Computed values

## YOBr [No. 59]
r2SCAN meta-GGA results
ΔH_f: -3.2 eV/atom

## anatase-type SnO2 [No. 141]
HSE06 hybrid DFT results
ΔH_f: -1.6 eV/atom
experimental value: SnO2 (rutile, P42/mnm): formation enthalpy -138.8 kcal/mol, or -2.006 eV/atom

## CaRhO3 [No. 148]
r2SCAN meta-GGA results
ΔH_f: -1.8 eV/atom

## Hf8TlIn2PbB6N2 [P3m1]
r2SCAN meta-GGA results
ΔH_f: -0.9 eV/atom